CHGNet 0.3.0 (machine-learned potential) gives Ga3NAs2 (space group I-4m2) a frequency of the lowest Γ-point optical mode (negative values denote imaginary frequencies) of 41.23 1/cm.
DFT-PBEsol predicts that an atomically thin sheet of WTe₂ (+1.6% uniaxial strain in its plane, at right angles to a shortest lattice vector, other dimensions held) has a frequency of the lowest Γ-point optical mode (negative values denote imaginary frequencies) of 121.7 1/cm.
SevenNet-l3i5 (machine-learned potential) gives GeOSe (space group P2₁3) a frequency of the lowest Γ-point optical mode (negative values denote imaginary frequencies) of -91.98 1/cm.
DFT-PBE predicts that ordered AlP₀.₇₅As₀.₂₅ (space group P4̄m2) (+2.25% biaxial strain in the (001) plane, other dimensions held) has a frequency of the lowest Γ-point optical mode (negative values denote imaginary frequencies) of 99.53 1/cm, an ε∞ (isotropic average) of 8.647 and a static refractive index n(0) averaged over directions of 2.941.
DFT-PBEsol gives LaRu2Ge2 (space group I4/mmm) (+2% biaxial strain in the (110) plane) a frequency of the lowest Γ-point optical mode (negative values denote imaginary frequencies) of 95.51 1/cm.
DFT-PBE predicts that ScNbO₄ (space group P4̄m2) (at 8 GPa) has a frequency of the lowest Γ-point optical mode (negative values denote imaginary frequencies) of -137.5 1/cm.
PET-OMat-S (machine-learned potential) predicts that CdHg5Te6 (space group C2) has a frequency of the lowest Γ-point optical mode (negative values denote imaginary frequencies) of 20.25 1/cm.
CHGNet 0.3.0 (machine-learned potential) predicts that a sheet of Ga2SeS has a frequency of the lowest Γ-point optical mode (negative values denote imaginary frequencies) of 10.68 1/cm.
PET-OMat-S (machine-learned potential) gives ZrNiSi₂ (space group P4/mmm) a frequency of the lowest Γ-point optical mode (negative values denote imaginary frequencies) of -82.35 1/cm.
DFT-PBE predicts that Mg2PbP2 (space group P-4m2) has a frequency of the lowest Γ-point optical mode (negative values denote imaginary frequencies) of 74.60 1/cm.
PET-OMat-S (machine-learned potential) predicts that hcp Co (at 15 GPa) has a frequency of the lowest Γ-point optical mode (negative values denote imaginary frequencies) of 226.8 1/cm.
DFT-PBE predicts that rocksalt SiC (+3.6% uniaxial strain along [111], other dimensions held) has a frequency of the lowest Γ-point optical mode (negative values denote imaginary frequencies) of 306.9 1/cm.
DFT-PBE predicts that SbAlNP (space group R3m) has a frequency of the lowest Γ-point optical mode (negative values denote imaginary frequencies) of 113.4 1/cm.
r²SCAN+D3(BJ)-ATM gives CdCl2 (space group R-3m) (-1% biaxial strain in the (0001) plane) a frequency of the lowest Γ-point optical mode (negative values denote imaginary frequencies) of 133.8 1/cm, an ε∞ (isotropic average) of 3.249, a static refractive index n(0) averaged over directions of 1.802 and an optical birefringence (extraordinary minus ordinary) of -0.149. Experimentally, unstrained CdCl2 (R-3m) has a refractive index of 1.85 (at 589 nm, middle principal value).
DFT-PBEsol predicts that WCu (space group P4/nmm) has a frequency of the lowest Γ-point optical mode (negative values denote imaginary frequencies) of 83.10 1/cm.
DFT (LDA) predicts that an atomically thin sheet of Sb₂SeTe₂ (+1% uniaxial strain along a shortest lattice vector) has a frequency of the lowest Γ-point optical mode (negative values denote imaginary frequencies) of 51.48 1/cm.